Calculated properties

Q: What does PBEsol give for the (100) face of Mg₂Au₂Ag₃ [C2/m, #12] (film 13.2 angstroms in thickness)?
A: The surface energy is 1.21 J/m2.

Task: estimate the HSE12 result for the (010) face of In₂Sn₅ [Immm, #71] (film 11.2 angstroms in thickness) (remark: doubtful: it includes the strain energy of another functional's geometry).
Answer: surface energy 0.35 J/m2

Task: estimate the r2SCAN result for the (100) face of MgPt₅Ag₂ [I4/mmm, #139] (film 9.8 angstroms in thickness).
Answer: surface energy 1.70 J/m2

Task: estimate the LDA result for the (110) face of RhBi₄ [P4/nbm, #125] (film 19.9 angstroms in thickness) (remark: doubtful: it includes the strain energy of another functional's geometry).
Answer: surface energy 0.77 J/m2

Task: estimate the SG4 result for the (110) face of Ba₃Au₃Ag₂ [Cmcm, #63] (film 8.8 angstroms in thickness) (remark: doubtful: it includes the strain energy of another functional's geometry).
Answer: surface energy 0.63 J/m2

Task: estimate the PBEsol+D3(BJ) result for the (112̄0) face of CsPbBiCl₆ [P312, #149] (film 7.3 angstroms in thickness) (remark: doubtful: it includes the strain energy of another functional's geometry).
Answer: surface energy 0.22 J/m2

Task: estimate the PBEsol result for the (11-20) surface of WC-type ZrSe [P-6m2] (15.9 Å film).
Answer: surface energy 1.69 J/m2

Task: estimate the HSEsol result for the (100) face of YCoSb₂ [P4/nmm, #129] (film 8.5 angstroms in thickness) (remark: doubtful: it includes the strain energy of another functional's geometry).
Answer: surface energy 1.06 J/m2

Q: What does PBEsol give for the (010) face of SrPdNiGa₅ [Imm2, #44] (film 17.8 angstroms in thickness)?
A: The surface energy is 1.18 J/m2.

Q: What does HSE06 give for the (100) face of Pd₈InAl₂ [C2/m, #12] (film 6.4 angstroms in thickness) (remark: doubtful: it includes the strain energy of another functional's geometry)?
A: The surface energy is 1.64 J/m2.

Task: estimate the HSE06 result for the (010) face of Na₂TlAs [P2₁/m, #11] (film 11.3 angstroms in thickness).
Answer: surface energy 0.36 J/m2

Task: estimate the PET-OMat-S (machine-learned potential) result for the (100) surface of CdZnSSe [Pmn21] (8.1 Å film).
Answer: surface energy 0.27 J/m2

Task: estimate the PBEsol result for the (100) face of Pt₂Ni [I4/mmm, #139] (film 6.8 angstroms in thickness).
Answer: surface energy 2.40 J/m2

Q: What does HSE06 give for the (112̄0) face of Ba₂PtNi [R3m, #160] (film 6.5 angstroms in thickness) (remark: doubtful: it includes the strain energy of another functional's geometry)?
A: The surface energy is 0.46 J/m2.

Q: What does LDA give for the (001) face of TaPt₂ [I4/mmm, #139] (film 16.8 angstroms in thickness)?
A: The surface energy is 2.74 J/m2.

Task: estimate the mBEEF result for the (001) face of VPtB [Cmcm, #63] (film 7.3 angstroms in thickness) (remark: doubtful: it includes the strain energy of another functional's geometry).
Answer: surface energy 2.92 J/m2